Simulation summary

compound	space group	method	atomic volume [Å3/atom]
BaSrCaLaTe4	P2/m	DFT-HSE06	36.3